First-principles data

r2SCAN predicts that Cs2 La1 Np3 O12 (R-3m) has a nearest-neighbour Np–O distance of 1.92 Å, a nearest-neighbour La–O distance of 2.43 Å and a nearest-neighbour Cs–O distance of 3.31 Å.
r2SCAN predicts that Rh1 Sc2 (Fddd) has a net magnetization of 0.11 μ_B/atom.
r2SCAN+rVV10 shifted to the HSE06 gap gives Se3 Tl2 Zr1 (P2<sub>1</sub>/m) a theoretical excess of the optical onset over the energy gap of 0.49 eV, a direct absorption edge (α = 10 μm⁻¹) of 2.07 eV, an absorption coefficient at 589 nm from direct transitions of 13 per μm and a maximum theoretical PV efficiency for a 0.5-micrometer-thick absorber (direct absorption only) of 19.2 %.
r2SCAN+rVV10 predicts that Ag2 Cu1 Sb1 Se4 (I-42m) has an occupation n_5p per Sb atom of 2.6, an occupation n_4p per Se atom of 4.7 and a centroid of the occupied Se 4p PDOS (E<sub>F</sub> = 0) of -3.42 eV.
r2SCAN predicts that face-centered cubic zirconium has a Drude plasma frequency of 6.59 eV, a v<sub>F</sub>,rms of 5.22 ×10⁵ m/s and an electrical resistivity times electron MFP of 6.16 ×10⁻¹⁶ Ω m².
r2SCAN predicts that Ga1 Ge2 In2 Rh1 Sc3 (Amm2) has a volume-normalized absorption cross section of a small nanosphere in water (400–700 nm) of 9.7 μm²/μm³ and a volume-normalized absorption cross section of a small nanosphere in water (700–1350 nm) of 3.6 μm²/μm³.
r2SCAN shifted to the HSE06 gap predicts that potassium hexafluorobromate(V) (R-3m) has a n(E ⊥ c) at 589 nm of 1.76 and an index of refraction along c at a wavelength of 589 nm of 1.79.
r2SCAN gives Sr3In2Ga4 (C2/m) a ρλ along the worst axis of 38.6 ×10⁻¹⁶ Ω m².
r2SCAN+rVV10 gives MnSn3Se4 (Cmmm) a Fermi-level density of states of 0.004 per eV per atom.
r2SCAN predicts that FeIr2Pt (P2/m) has an iron 3d density of states at the Fermi energy per eV per iron atom of 0.60, an iridium 5d density of states at the Fermi energy per eV per iridium atom of 0.77 and a platinum 5d density of states at the Fermi energy per eV per platinum atom of 0.46.
r2SCAN predicts that Sn-119 Mossbauer data on Sn4 Th5 (P6<sub>3</sub>/mcm) has an average Mössbauer isomer shift (IS) referenced to CaSnO<sub>3</sub> or SnO<sub>2</sub> of 1.89 mm/s.
r2SCAN predicts that Ca6Ag3Sn5 (Cm) has a stiffness coefficient c<sub>46</sub> of -0.3 GPa.
r2SCAN+U+rVV10 gives Na3MnIn3Br8 (R-3m) a m<sub>h</sub> (∥ ab) of 2.7 m_0 and a c-axis hole mass m<sub>h</sub>,c of 0.33 m_0.
r2SCAN+rVV10 shifted to the HSE06 gap predicts that C16H14N2O (P-1) has a refractive index n for 589 nm light polarised at 22° to the c axis of 1.73, a n(589 nm) at 40° from the b axis of 1.84 and a n(589 nm) at 52° from the b axis of 1.96.
r2SCAN+rVV10 shifted to the HSE06 gap gives C<sub>6</sub>H<sub>8</sub>CoO<sub>4</sub> (P2/c) a refractive index at 589 nm for light polarized at 37° to a of 1.55, a refractive index n<sub>b</sub> at 589 nm of 1.61 and a refractive index n for 589 nm light polarised at 36° to the c axis of 1.64.
r2SCAN gives Ir2 Si2 Zr1 (P4/nmm) a compression modulus of 223 GPa.